DFT results

Hf at the Σ5 (210)[001] symmetric tilt grain boundary in fcc Rh, one solute atom per 0.81 nm² / RPBE (remark: the same calculation in r2SCAN missed its lab check) / segregation energy from a substitutional site in bulk Rh (negative if bound) (most stable site) -0.45 eV
the reaction PF* → F* + P* on Pt(111) / rev-vdW-DF2 / F-P distance in the transition state (breaking bond) 2.21 Å / magnitude of the transition state's imaginary frequency (rigid slab) 182 cm-1 / net Bader charge on the adsorbate in the transition state 0.06 e / zero-point correction to the forward barrier -0.05 eV